First-principles data

At the LAK on r²SCAN geometries level, a Zn atom (bonded to 5 O; 3.75 Å from the defect) at interstitial H (charge -1; as H on metal; nearest metals Ga at 1.7 Å, Ga at 1.8 Å, Zn at 2.7 Å, Zn at 3.0 Å and Ga at 3.1 Å) in amorphous Ga-Zn mixed oxide with a molar Ga-to-Zn ratio of 2:1 (remark: such values missed their lab check; a learned potential made the glass; usually not the lowest form at this charge) shows a ⁶⁷Zn NQCC (C_Q) of -12.9 MHz.